PBEsol on HSE06 geometries predicts that La on Hf's site next to Sn on Hf's site in monoclinic HfO2 [P21/c] (charge 0, spin 1/2, about C1 symmetry, nucleus: O with 1 O at 2.14 Å and 3 Hf at 2.16 to 2.18 Å, with the most spin) has an isotropic ¹⁷O hyperfine coupling a of -42.1 MHz, an axial ¹⁷O hyperfine coupling b (A∥ = a + 2b) of -76.7 MHz, a quadrupole coupling eQVzz/h of ¹⁷O of -6.80 MHz and a net spin on the atom (in its Voronoi cell) of 0.484 electrons.
PBEsol on HSE06 geometries predicts that H in an interstitial position adjacent to Zn incorporated on the Al sublattice in α-Al$_{2}$O$_{3}$ [No. 167] (charge +1, spin 1/2, about C1 symmetry, nucleus: O with 3 Al at 1.87 to 1.90 Å and 1 Zn at 2.23 Å, 2.63 Å from the atom with the most spin) has an isotropic ¹⁷O hyperfine coupling a of -6.70 MHz, an axial ¹⁷O hyperfine coupling b (A∥ = a + 2b) of -9.06 MHz, a quadrupole coupling eQVzz/h of ¹⁷O of 2.68 MHz and a net spin on the atom (in its Voronoi cell) of 0.056 electrons.
PBEsol on HSE06 geometries predicts that La incorporated on the Zr sublattice adjacent to Ga incorporated on the Zr sublattice in monoclinic ZrO$_{2}$ [No. 14] (charge -1, spin 1/2, about C1 symmetry, nucleus: O with 1 O at 2.12 Å and 3 Zr at 2.14 to 2.18 Å, with the most spin) (remark: this charge is never the stable one) has an isotropic ¹⁷O hyperfine coupling a of -49.8 MHz, an axial ¹⁷O hyperfine coupling b (A∥ = a + 2b) of -71.9 MHz, a quadrupole coupling eQVzz/h of ¹⁷O of -6.02 MHz and a net spin on the atom (in its Voronoi cell) of 0.454 electrons.
r2SCAN on HSE06 geometries predicts that Mg incorporated on the Ga sublattice adjacent to Be incorporated on the Ga sublattice in β-Ga$_{2}$O$_{3}$ (charge -1, spin 1/2, on the Ga site with 4 O at a mean 1.84 Å and the Ga site with 6 O at a mean 2.00 Å, about C1 symmetry, nucleus: O with 3 Ga at 1.86 to 1.96 Å, 2.61 Å from the atom with the most spin) (remark: in a test radical the isotropic part was over 25% off the all-electron value) has an isotropic ¹⁷O hyperfine coupling a of -24.2 MHz and an axial ¹⁷O hyperfine coupling b (A∥ = a + 2b) of -19.4 MHz.
PBEsol on HSE06 geometries gives an O monovacancy adjacent to W incorporated on the Hf sublattice in HfZrO$_{4}$ [No. 7] (polar orthorhombic phase, Hf and Zr in alternate (001) planes, charge +3, spin 1/2, on the O site with 2 Hf and 2 Zr at a mean 2.19 Å, about C1 symmetry, nucleus: O with 1 W at 1.81 Å, 1 Hf at 2.38 Å and 1 Zr at 2.40 Å, 1.81 Å from the atom with the most spin) an isotropic ¹⁷O hyperfine coupling a of 1.65 MHz, an axial ¹⁷O hyperfine coupling b (A∥ = a + 2b) of -1.71 MHz and a net spin on the atom (in its Voronoi cell) of -0.001 electrons.